{"compound": "orthorhombic Y3WB7", "space_group": "Cmcm", "system": "r2SCAN structure, axes a < c < b", "method": "LAK", "G/A (ballistic) across (001) [×10¹⁵ S/m²]": 0.0900, "G/A (ballistic) across (100) [×10¹⁵ S/m²]": 0.122, "G/A (ballistic) across (010) [×10¹⁵ S/m²]": 0.0917, "G/A (ballistic) across (110) [×10¹⁵ S/m²]": 0.122, "G/A (ballistic) across (101) [×10¹⁵ S/m²]": 0.120, "G/A (ballistic) across (011) [×10¹⁵ S/m²]": 0.0929}
{"compound": "Mo2C", "space_group": "Pbcn", "system": "r2SCAN structure, axes a < c < b", "method": "r2SCAN + spin-orbit coupling", "G/A (ballistic) across (001) [×10¹⁵ S/m²]": 0.729, "G/A (ballistic) across (100) [×10¹⁵ S/m²]": 0.709, "G/A (ballistic) across (010) [×10¹⁵ S/m²]": 0.571, "G/A (ballistic) across (110) [×10¹⁵ S/m²]": 0.678, "G/A (ballistic) across (101) [×10¹⁵ S/m²]": 0.736, "G/A (ballistic) across (011) [×10¹⁵ S/m²]": 0.679}
{"compound": "cubic ZrTi2H4", "space_group": "Fd-3m", "system": "r2SCAN structure", "method": "PBEsol", "remark": "its Fermi surface is small, so slight doping could change this greatly", "G/A (ballistic) across (001) [×10¹⁵ S/m²]": 0.0455, "G/A (ballistic) across (110) [×10¹⁵ S/m²]": 0.0465, "G/A (ballistic) across (111) [×10¹⁵ S/m²]": 0.0462}
{"compound": "hexagonal Mg3In", "space_group": "P63/mmc", "system": "r2SCAN structure", "method": "r2SCAN + spin-orbit coupling", "G/A (ballistic) across (0001) [×10¹⁵ S/m²]": 0.706, "G/A (ballistic) across (10-10) [×10¹⁵ S/m²]": 0.677, "G/A (ballistic) across (11-20) [×10¹⁵ S/m²]": 0.696, "G/A (ballistic) across (10-11) [×10¹⁵ S/m²]": 0.714}
{"compound": "Au2Bi", "space_group": "Fd-3m", "system": "r2SCAN structure", "method": "PBEsol", "G/A (ballistic) across (001) [×10¹⁵ S/m²]": 0.292, "G/A (ballistic) across (110) [×10¹⁵ S/m²]": 0.308, "G/A (ballistic) across (111) [×10¹⁵ S/m²]": 0.307}
{"compound": "Mo3B2", "space_group": "P4/mbm", "method": "LAK", "remark": "not checked against measurements", "G/A (ballistic) across (001) [×10¹⁵ S/m²]": 0.814, "G/A (ballistic) across (100) [×10¹⁵ S/m²]": 0.903, "G/A (ballistic) across (110) [×10¹⁵ S/m²]": 0.870, "G/A (ballistic) across (101) [×10¹⁵ S/m²]": 0.810, "G/A (ballistic) across (111) [×10¹⁵ S/m²]": 0.818, "ballistic conductance per area, mean over all planes [×10¹⁵ S/m²]": 0.857}
{"compound": "ZrBi", "space_group": "Cmcm", "system": "r2SCAN structure, axes a < b < c", "method": "r2SCAN", "G/A (ballistic) across (001) [×10¹⁵ S/m²]": 0.273, "G/A (ballistic) across (100) [×10¹⁵ S/m²]": 0.240, "G/A (ballistic) across (010) [×10¹⁵ S/m²]": 0.205, "G/A (ballistic) across (110) [×10¹⁵ S/m²]": 0.236, "G/A (ballistic) across (101) [×10¹⁵ S/m²]": 0.243, "G/A (ballistic) across (011) [×10¹⁵ S/m²]": 0.237}
{"compound": "Mo2CoB2", "space_group": "Immm", "system": "r2SCAN structure, axes a < b < c", "method": "r2SCAN", "G/A (ballistic) across (111) [×10¹⁵ S/m²]": 0.731}